Computed values

## Bi3Se3O [P63/m], neutral Se vacancy, 28-atom cell
DFT (LDA) results
average DOS within approximately ±0.4 eV of the Fermi level: 0.282 states/eV per atom

## orthorhombic Ni6AgIn4Bi [No. 44], Co-for-Ni substitution (site 1 of 2), 1 in 18
DFT (LDA) results
average DOS within approximately ±0.4 eV of the Fermi level: 0.615 states/eV per atom

## orthorhombic WTiMo2S8 [No. 25], Re-for-Mo substitution (site 2 of 2), 1 in 4
MS0 results
average DOS within approximately ±0.4 eV of the Fermi level: 0.205 states/eV per atom

## monoclinic YCu6Ga6 [No. 12], neutral Cu monovacancy (site 2 of 2), 26-atom cell
r2SCAN+SOC results
average DOS within approximately ±0.4 eV of the Fermi level: 0.267 states/eV per atom